Computed values

We ran DFT-r2SCAN on MoPt₁₀Ta₅ (#71) and found that its ρ_calc is 19.40 g/cm^3, its mean distance to the closest neighbouring atom is 2.767 angstrom, its a-axis length is 7.863 angstrom, its unit cell dimension b is 7.925 angstrom, its unit-cell edge length c is 8.109 angstrom and its average distance between Mo and its 12 nearest neighbours is 2.796 angstrom.
We ran DFT-r2SCAN on AsGaSn₂ (#122) and found that its ρ_calc is 5.444 g/cm^3, its mean distance to the closest neighbouring atom is 2.650 angstrom, its a-axis length is 6.146 angstrom, its unit-cell edge length c is 12.34 angstrom and its average distance between As and its 4 nearest neighbours is 2.695 angstrom.
We ran DFT-PBEsol on Li₄SSe₅Si₂ (#8) and found that its ρ_calc is 3.208 g/cm^3, its mean distance to the closest neighbouring atom is 2.327 angstrom, its a-axis length is 7.053 angstrom, its unit cell dimension b is 12.22 angstrom, its unit-cell edge length c is 6.138 angstrom and its β (conventional cell) is 91.10 deg.
When La₂Mg₂N₂OS (#6) is calculated with DFT-r2SCAN, the ρ_calc is 4.486 g/cm^3, the mean distance to the closest neighbouring atom is 2.175 angstrom, the average distance between O and its 2 nearest neighbours is 2.033 angstrom and the average distance between S and its 2 nearest neighbours is 2.444 angstrom.
We ran DFT-r2SCAN on Cu₄Hf₂SSe₅ (#6) and found that its ρ_calc is 6.842 g/cm^3, its mean distance to the closest neighbouring atom is 2.397 angstrom, its a-axis length is 6.391 angstrom, its unit cell dimension b is 3.786 angstrom, its unit-cell edge length c is 10.42 angstrom and its β (conventional cell) is 91.77 deg.
We ran DFT-r2SCAN on Au₂HgY₂Zn₂ (#12) and found that its ρ_calc is 10.48 g/cm^3, its mean distance to the closest neighbouring atom is 2.691 angstrom, its a-axis length is 9.877 angstrom, its unit cell dimension b is 4.580 angstrom, its unit-cell edge length c is 6.590 angstrom and its β (conventional cell) is 106.2 deg.
When Ga₂InO₆Sc (#15) is calculated with DFT-r2SCAN, the ρ_calc is 5.411 g/cm^3, the mean distance to the closest neighbouring atom is 1.896 angstrom, the a-axis length is 9.867 angstrom, the unit cell dimension b is 9.214 angstrom, the unit-cell edge length c is 5.426 angstrom and the β (conventional cell) is 100.4 deg.
We ran DFT-r2SCAN on Ge₃Hf₂SiTa₄ (#38) and found that its ρ_calc is 13.07 g/cm^3, its mean distance to the closest neighbouring atom is 2.616 angstrom, its a-axis length is 3.520 angstrom, its unit cell dimension b is 9.797 angstrom, its unit-cell edge length c is 9.779 angstrom and its average distance between Si and its 9 nearest neighbours is 2.652 angstrom.
When Ge₂SiSnZr₄ (#8) is calculated with DFT-r2SCAN, the ρ_calc is 6.976 g/cm^3, the mean distance to the closest neighbouring atom is 2.707 angstrom, the a-axis length is 10.95 angstrom, the unit cell dimension b is 7.990 angstrom, the unit-cell edge length c is 9.001 angstrom and the β (conventional cell) is 127.4 deg.
When AlInN₄ScY (#10) is calculated with DFT-HSE06, the ρ_calc is 5.937 g/cm^3, the mean distance to the closest neighbouring atom is 2.198 angstrom, the a-axis length is 5.442 angstrom, the unit cell dimension b is 3.233 angstrom, the unit-cell edge length c is 5.587 angstrom and the β (conventional cell) is 109.3 deg.
When Co₅Cr₂V (#139) is calculated with DFT-PBEsol, the ρ_calc is 8.928 g/cm^3, the mean distance to the closest neighbouring atom is 2.453 angstrom, the a-axis length is 4.912 angstrom, the unit-cell edge length c is 6.932 angstrom and the average distance between Co and its 12 nearest neighbours is 2.454 angstrom.
When C₄Cu₄N₄S₃Se (#8) is calculated with DFT-HSE06, the ρ_calc is 2.977 g/cm^3, the mean distance to the closest neighbouring atom is 1.487 angstrom, the a-axis length is 23.06 angstrom, the unit cell dimension b is 3.946 angstrom, the unit-cell edge length c is 6.846 angstrom and the β (conventional cell) is 107.2 deg.